DFT results

Calculations on Be-doped GaAs (10^17.2 cm⁻³) grown at 800 °C with an anion share of 0.35 with VASP (PBEsol with hybrid band edges) yield a base-10 logarithm of the hole concentration per cm³ of 17.17, a log₁₀(compensating charge density/cm⁻³) of 13.14, a log₁₀ solid solubility (cm⁻³) of 19.78 and a chemical-potential supersaturation of -1.10 eV.
Calculations on 4H-SiC:Al ([Al] = 10^17.75 cm⁻³, growth temperature 1550 °C, anion share 1) with HSE06 defect energies in mass action yield a base-10 logarithm of the hole concentration per cm³ of 16.88 and a chemical-potential supersaturation of -1.12 eV.